Calculated properties

DFT-HSE06 run on Ag2HgSiS3Te (Cm), +2% biaxial strain in the (010) plane, other dimensions held finished: mean nearest-neighbour (NN) spacing = 2.366 angstrom, minimum first-shell coordination distance d_min of Si = 2.139 angstrom, longest Si bond length in the first coordination shell = 2.145 angstrom
DFT-PBEsol run on NaTbSe2 (R-3m), +3% biaxial strain in the (11-20) plane, other dimensions held finished: mean nearest-neighbour (NN) spacing = 2.928 angstrom, minimum first-shell coordination distance d_min of Se = 2.876 angstrom, longest Se bond length in the first coordination shell = 3.143 angstrom
DFT-r2SCAN run on TaW4MoC6 (P3m1), on the lattice of TaW4MoN6 finished: mean nearest-neighbour (NN) spacing = 2.010 angstrom, average nearest-neighbor distance at the 4-coordinate C site = 2.048 angstrom
DFT-r2SCAN run on FeNiF6 (R-3), same cell size and shape as FePdF6 finished: mean nearest-neighbour (NN) spacing = 1.899 angstrom, average nearest-neighbor distance at the 6-coordinate Ni site = 1.921 angstrom
r²SCAN+D3(BJ) run on BaCu2Bi4 (Cmmm), same cell size and shape as BaAu2Bi4 finished: mean nearest-neighbour (NN) spacing = 2.887 angstrom, average nearest-neighbor distance at the 5-coordinate Cu site = 2.811 angstrom
r²SCAN+D3(BJ) run on Hf2TaSe6 (R-3), +1.6% biaxial strain in the (0001) plane, other dimensions held finished: mean nearest-neighbour (NN) spacing = 2.628 angstrom, minimum first-shell coordination distance d_min of Se = 2.616 angstrom, longest Se bond length in the first coordination shell = 2.669 angstrom
DFT-r2SCAN run on tiemannite (HgSe), +2.4% shear deformation between [110] and [001] finished: mean nearest-neighbour (NN) spacing = 2.681 angstrom, minimum first-shell coordination distance d_min of Hg = 2.681 angstrom, longest Hg bond length in the first coordination shell = 2.682 angstrom
DFT-r2SCAN run on Ti8MoWCo6 (I4/mmm), same cell size and shape as Ti8MoWRh6 finished: mean nearest-neighbour (NN) spacing = 2.679 angstrom, average nearest-neighbor distance at the 14-coordinate Co site = 2.860 angstrom
DFT-r2SCAN run on Sc5In4Sn (P4/mmm), same cell size and shape as Sc5In4Ga finished: mean nearest-neighbour (NN) spacing = 3.091 angstrom, average nearest-neighbor distance at the 12-coordinate Sn site = 3.133 angstrom
DFT-PBEsol run on CaWO4 (R-3m), same cell size and shape as CaUO4 finished: mean nearest-neighbour (NN) spacing = 2.086 angstrom, average nearest-neighbor distance at the 2-coordinate W site = 1.866 angstrom
DFT-r2SCAN run on Y8C2BiPb3 (Amm2), (001) biaxial strain, ε∥ = +1.6%, ε⊥ = 0 finished: mean nearest-neighbour (NN) spacing = 2.684 angstrom, minimum first-shell coordination distance d_min of Bi = 3.235 angstrom, longest Bi bond length in the first coordination shell = 3.473 angstrom
DFT-r2SCAN run on Hf2Ir2Zn (P4/mbm), same cell size and shape as Hf2Co2Zn finished: mean nearest-neighbour (NN) spacing = 2.529 angstrom, average nearest-neighbor distance at the 9-coordinate Ir site = 2.627 angstrom